DFT-r2SCAN run on Y4PSeS2 [P2/m] finished: per-atom electron population of the occupied Y(4d) states = 2.1, per-atom electron population of the occupied P(3p) states = 3.9, centroid of the occupied P 3p PDOS (EF = 0) = -3.57 eV, per-atom electron population of the occupied Se(4p) states = 4.6, centroid of the occupied Se 4p PDOS (EF = 0) = -5.04 eV, per-atom electron population of the occupied S(3p) states = 4.7
DFT-r2SCAN run on Pd2ScLaGe2 [P-3m1] finished: per-atom electron population of the occupied Pd(4d) states = 9.2, centroid of the occupied Pd 4d PDOS (EF = 0) = -3.50 eV, per-atom electron population of the occupied Ge(4s) states = 1.4, centroid of the occupied Ge 4s PDOS (EF = 0) = -8.71 eV, per-atom electron population of the occupied Ge(4p) states = 3.1, centroid of the occupied Ge 4p PDOS (EF = 0) = -2.58 eV
r²SCAN+rVV10 run on C22H32Cl2Cu2N6O10 [P-1] finished: per-atom electron population of the occupied C(2p) states = 2.8, band center ε_2p − E_VBM of occupied C states = -5.61 eV, per-atom electron population of the occupied O(2p) states = 4.7, band center ε_2p − E_VBM of occupied O states = -4.35 eV, per-atom electron population of the occupied Cl(3p) states = 1.4, band center ε_3p − E_VBM of occupied Cl states = -8.96 eV
DFT-r2SCAN run on AuPtBaAs2 [P4/nmm] finished: per-atom electron population of the occupied Ba(5p) states = 6.0, centroid of the occupied Ba 5p PDOS (EF = 0) = -13.29 eV, per-atom electron population of the occupied Pt(5d) states = 9.0, centroid of the occupied Pt 5d PDOS (EF = 0) = -3.70 eV, per-atom electron population of the occupied Au(5d) states = 9.7, centroid of the occupied Au 5d PDOS (EF = 0) = -4.43 eV
r²SCAN+rVV10 run on C12H9ClN2O4 [P-1] finished: per-atom electron population of the occupied C(2p) states = 2.8, band center ε_2p − E_VBM of occupied C states = -4.85 eV, per-atom electron population of the occupied H(1s) states = 0.7, band center ε_1s − E_VBM of occupied H states = -5.89 eV, per-atom electron population of the occupied O(2p) states = 4.7, band center ε_2p − E_VBM of occupied O states = -3.02 eV
DFT-r2SCAN run on In9HfLa2 [P4/mmm] finished: per-atom electron population of the occupied La(5d) states = 2.5, centroid of the occupied La 5d PDOS (EF = 0) = -2.19 eV, per-atom electron population of the occupied La(4f) states = 0.1, centroid of the occupied La 4f PDOS (EF = 0) = -1.14 eV, per-atom electron population of the occupied Hf(5d) states = 3.1, centroid of the occupied Hf 5d PDOS (EF = 0) = -2.10 eV
r²SCAN+U run on Cu3CeCs2F12 [R-3m] finished: per-atom electron population of the occupied Cs(5p) states = 6.0, band center ε_5p − E_VBM of occupied Cs states = -5.84 eV, per-atom electron population of the occupied Ce(5d) states = 1.2, band center ε_5d − E_VBM of occupied Ce states = -3.57 eV, per-atom electron population of the occupied Ce(4f) states = 0.8, band center ε_4f − E_VBM of occupied Ce states = -2.40 eV
DFT-r2SCAN run on GaCo4CuS8 [F-43m] finished: per-atom electron population of the occupied Cu(3d) states = 9.6, band center ε_3d − E_VBM of occupied Cu states = -2.12 eV, per-atom electron population of the occupied Co(3d) states = 7.6, band center ε_3d − E_VBM of occupied Co states = -1.75 eV, per-atom electron population of the occupied Ga(4s) states = 1.0, band center ε_4s − E_VBM of occupied Ga states = -8.38 eV
DFT-r2SCAN run on LiAcPd2Ge2 [P-3m1] finished: per-atom electron population of the occupied Ge(4s) states = 1.4, centroid of the occupied Ge 4s PDOS (EF = 0) = -8.84 eV, per-atom electron population of the occupied Ge(4p) states = 3.0, centroid of the occupied Ge 4p PDOS (EF = 0) = -2.92 eV
DFT-r2SCAN run on La2CuS4 [P21/c] finished: per-atom electron population of the occupied La(5d) states = 1.8, per-atom electron population of the occupied La(4f) states = 0.2, band center ε_4f − E_VBM of occupied La states = -1.73 eV, per-atom electron population of the occupied Cu(3d) states = 9.7, band center ε_3d − E_VBM of occupied Cu states = -1.77 eV, per-atom electron population of the occupied S(3p) states = 4.7
DFT-r2SCAN run on Ti2Ta2VB6 [Cmmm] finished: per-atom electron population of the occupied Ti(3d) states = 2.9, centroid of the occupied Ti 3d PDOS (EF = 0) = -2.24 eV, per-atom electron population of the occupied Ta(5d) states = 3.9, centroid of the occupied Ta 5d PDOS (EF = 0) = -2.99 eV, per-atom electron population of the occupied V(3d) states = 3.8, centroid of the occupied V 3d PDOS (EF = 0) = -2.63 eV
DFT-r2SCAN run on Sn3AgPd4Ca2 [P-4m2] finished: per-atom electron population of the occupied Pd(4d) states = 9.4, centroid of the occupied Pd 4d PDOS (EF = 0) = -3.20 eV, per-atom electron population of the occupied Ag(4d) states = 9.8, centroid of the occupied Ag 4d PDOS (EF = 0) = -4.83 eV, per-atom electron population of the occupied Sn(5s) states = 1.5, centroid of the occupied Sn 5s PDOS (EF = 0) = -7.66 eV
DFT-r2SCAN run on La5Si3O [I4/mcm] finished: per-atom electron population of the occupied O(2p) states = 4.6, centroid of the occupied O 2p PDOS (EF = 0) = -5.08 eV
DFT-r2SCAN run on CmMoO4Cl [Pc] finished: number of electrons in occupied 6d states per curium atom = 1.1, mean energy of filled Cm 6d states referenced to the top of the valence band = -3.02 eV, number of electrons in occupied 5f states per curium atom = 7.1, mean energy of filled Cm 5f states referenced to the top of the valence band = -1.00 eV, per-atom electron population of the occupied Mo(4d) states = 3.3, band center ε_4d − E_VBM of occupied Mo states = -4.56 eV
r²SCAN+U run on K3FeS3O12 [R-3] finished: per-atom electron population of the occupied O(2p) states = 4.9, band center ε_2p − E_VBM of occupied O states = -2.74 eV
DFT-r2SCAN run on Sc3Cu4Sn4 [Immm] finished: per-atom electron population of the occupied Sn(5p) states = 3.4, centroid of the occupied Sn 5p PDOS (EF = 0) = -3.04 eV
DFT-r2SCAN run on Pt2MoGe2Si [Pmc21] finished: per-atom electron population of the occupied Mo(4d) states = 5.6, centroid of the occupied Mo 4d PDOS (EF = 0) = -2.87 eV, per-atom electron population of the occupied Pt(5d) states = 8.9, centroid of the occupied Pt 5d PDOS (EF = 0) = -4.36 eV, per-atom electron population of the occupied Ge(4s) states = 1.4, centroid of the occupied Ge 4s PDOS (EF = 0) = -9.56 eV
r²SCAN+rVV10 run on C9H19ClN2O2S2Si [Pc] finished: per-atom electron population of the occupied N(2p) states = 2.9, band center ε_2p − E_VBM of occupied N states = -5.15 eV, per-atom electron population of the occupied H(1s) states = 0.6, band center ε_1s − E_VBM of occupied H states = -5.32 eV, per-atom electron population of the occupied Si(3p) states = 1.5, band center ε_3p − E_VBM of occupied Si states = -5.27 eV
r²SCAN+U run on PuAlSrO6 [P-31c] finished: per-atom electron population of the occupied Al(3p) states = 0.6, band center ε_3p − E_VBM of occupied Al states = -3.67 eV, per-atom electron population of the occupied Pu(6d) states = 1.6, band center ε_6d − E_VBM of occupied Pu states = -3.57 eV, per-atom electron population of the occupied Pu(5f) states = 4.7, band center ε_5f − E_VBM of occupied Pu states = -1.94 eV
DFT-r2SCAN run on Sn2In3Rh6B2 [P-62m] finished: per-atom electron population of the occupied Sn(5s) states = 1.4, centroid of the occupied Sn 5s PDOS (EF = 0) = -7.22 eV, per-atom electron population of the occupied Sn(5p) states = 2.4, centroid of the occupied Sn 5p PDOS (EF = 0) = -3.01 eV, per-atom electron population of the occupied B(2p) states = 2.3, centroid of the occupied B 2p PDOS (EF = 0) = -4.41 eV
r²SCAN+U run on NiBiLiF6 [P42nm] finished: per-atom electron population of the occupied F(2p) states = 5.7, band center ε_2p − E_VBM of occupied F states = -3.14 eV
r²SCAN+rVV10 run on BiLaOTe2 [P4/nmm] finished: per-atom electron population of the occupied Bi(6p) states = 2.5, band center ε_6p − E_VBM of occupied Bi states = -3.41 eV, per-atom electron population of the occupied O(2p) states = 4.7, band center ε_2p − E_VBM of occupied O states = -3.01 eV, per-atom electron population of the occupied Te(5s) states = 1.8, band center ε_5s − E_VBM of occupied Te states = -10.32 eV
DFT-r2SCAN run on WNb2 [I4/mmm] finished: per-atom electron population of the occupied Nb(4d) states = 4.2, centroid of the occupied Nb 4d PDOS (EF = 0) = -1.88 eV, per-atom electron population of the occupied W(5d) states = 4.9, centroid of the occupied W 5d PDOS (EF = 0) = -1.97 eV
r²SCAN+rVV10 run on AcKPo2 [R-3m] finished: per-atom electron population of the occupied Po(6p) states = 4.7, band center ε_6p − E_VBM of occupied Po states = -1.14 eV